{"formula": "CaAuZnGa2", "sg": "Imm2", "xc": "DFT-r2SCAN", "V_zz at the Ca nucleus [×10²¹ V/m²]": 1.92, "η_Q(Ca)": 0.06, "unsigned quadrupole coupling constant (QCC) of Ca [MHz]": 1.89, "maximum calcium nuclear quadrupole resonance (NQR) frequency [MHz]": 0.405, "V_zz at the Zn nucleus [×10²¹ V/m²]": -1.51, "η_Q(Zn)": 0.61}
{"formula": "Cl6InKSr", "sg": "No. 163", "xc": "r2SCAN+rVV10", "V_zz at the Cl nucleus [×10²¹ V/m²]": 10.7, "η_Q(Cl)": 0.37, "unsigned quadrupole coupling constant (QCC) of Cl [MHz]": 21.1, "maximum chlorine nuclear quadrupole resonance (NQR) frequency [MHz]": 10.8}
{"formula": "Cs2F5Pb", "sg": "No. 71", "xc": "DFT-r2SCAN", "V_zz at the Cs nucleus [×10²¹ V/m²]": 6.78, "η_Q(Cs)": 0.05, "unsigned quadrupole coupling constant (QCC) of Cs [MHz]": 0.563, "maximum cesium nuclear quadrupole resonance (NQR) frequency [MHz]": 0.121, "V_zz at the Pb nucleus [×10²¹ V/m²]": 16.1, "η_Q(Pb)": 0.30}
{"formula": "NaLi4I5", "sg": "I4/mmm", "xc": "r2SCAN+rVV10", "V_zz at the Na nucleus [×10²¹ V/m²]": 0.30, "η_Q(Na)": 0.00, "unsigned quadrupole coupling constant (QCC) of Na [MHz]": 0.763, "maximum sodium nuclear quadrupole resonance (NQR) frequency [MHz]": 0.382}